| crystal | symmetry | functional | result |
|---|---|---|---|
| LaCuSbO | P4/nmm | r2SCAN meta-GGA | N(EF) with SOC 0.33 per eV per atom |
| NiAuGa | Cmcm | r2SCAN meta-GGA | N(EF) with SOC 0.41 per eV per atom |
| Sr12Au5N2 | C2/m | r2SCAN meta-GGA | N(EF) with SOC 0.40 per eV per atom |
| Na2CeThSe4 | P2/m | r2SCAN+rVV10 | N(EF) with SOC 0.59 per eV per atom |
| Fe2RhIr | P4/mmm | r2SCAN meta-GGA | N(EF) with SOC 0.27 per eV per atom; binding energy per atom relative to free atoms (SOC included) 5.42 eV per atom |
| FeRhPt2 | I4/mmm | r2SCAN meta-GGA | N(EF) with SOC 0.62 per eV per atom; binding energy per atom relative to free atoms (SOC included) 5.27 eV per atom |
| PaTcPO | P4/nmm | r2SCAN meta-GGA | N(EF) with SOC 0.50 per eV per atom |
| Pt2Te3 | R-3c | r2SCAN+rVV10 | N(EF) with SOC 0.47 per eV per atom |
| Sr2Cu3AuGe4 | P-4m2 | r2SCAN meta-GGA | N(EF) with SOC 0.38 per eV per atom |
| Ta2PtSe2S4 | C2/m | r2SCAN+rVV10 | N(EF) with SOC 0.12 per eV per atom |
| Cu8In3Sn | P3m1 | r2SCAN meta-GGA | N(EF) with SOC 0.21 per eV per atom |
| HfVCAs | P-3m1 | r2SCAN meta-GGA | N(EF) with SOC 0.25 per eV per atom |
| V6RhAu | Pm-3 | r2SCAN meta-GGA | N(EF) with SOC 1.06 per eV per atom |
| CaZn2Bi2 | P-3m1 | r2SCAN+rVV10 | N(EF) with SOC 0.05 per eV per atom |
| Ti2Mn2Ir2AlSi | P-4m2 | r2SCAN meta-GGA | N(EF) with SOC 0.07 per eV per atom; binding energy per atom relative to free atoms (SOC included) 5.32 eV per atom |
| Ba2MgAu | Amm2 | r2SCAN meta-GGA | N(EF) with SOC 0.70 per eV per atom |